Calculations on Ge₃SeTe₂ (C2/m, #12) with DFT (PBEsol) yield a formation energy of -0.1 eV atom⁻¹.
Calculations on germanium difluoride (Pnma, #62) (ε_biax = +1.5% in the (001) plane) with PBE0@PBE yield a calculated E_g^dir of 6.318 eV.
With MACE-MPA-0 (machine-learned potential), we obtain for Ga₂CO (P6̄m2, #187) (remark: without LO-TO splitting) a top zone-centre optical mode of 473 cm^-1.
Calculations on a two-dimensional crystal of ordered GeS₀.₅Se₀.₅ with HSE06 hybrid DFT yield an ionization energy of 4.5 eV.
Calculations on CdMnTe₂ (I4̄2d, #122) with DFT (PBEsol) (remark: not the ground state) yield a maximum local spin moment of 4.231 μ_B and a total-energy difference E − E_Pmn21 of -9.34 meV atom⁻¹.
Calculations on CeAsO (P4/nmm, #129) with MACE-MPA-0 (machine-learned potential) (remark: without LO-TO splitting) yield a top zone-centre optical mode of 346 cm^-1.
Calculations on a sheet of MoSSe (+2% biaxial strain in its plane) with rSCAN yield a strain energy of 11.29 meV atom⁻¹ and an average in-plane stress σ_2D (+ tensile, − compressive) of 2.935 N/m.
Calculations on MnCoNi2 (Pmmm) (+1.5% uniaxial strain along [010], other dimensions held) with PET-OMat-S (machine-learned potential) yield a strain energy of 2.042 meV atom⁻¹ and a uniaxial stress (tension positive) of 3.749 GPa.
Calculations on ordered AlTa₀.₅Nb₀.₅N₂O (P1, #1) (ε_biax = -2% in the (001) plane) with DFT (PBE) yield a V/N of 16 Å³ per atom.
With DFT (PBEsol), we obtain for Mn₂SeSO₈ (Amm2, #38) (ferromagnetic (100) sheets with alternating magnetization) a calculated E_g^dir of 1.101 eV.
Calculations on Mg2TiGeO6 (R3) (+0.8% uniaxial strain along [0001]) with rigid-ion Morse (force field) yield a strain energy of 0.510 meV atom⁻¹ and a uniaxial stress (tension positive) of 2.001 GPa.
With r2SCAN meta-GGA, we obtain for ordered Cs₀.₅Li₀.₅CuBr₃ (I4̄m2, #119) (at 1.5 GPa) a unit-cell edge length a of 7.160 Å, a c lattice constant of 10.44 Å, a volumetric mass density of 4.632 g cm⁻³, an average distance from each atom to its closest neighbor of 2.635 Å and a Br-site bond distance averaged over the first neighbor shell of 2.499 Å.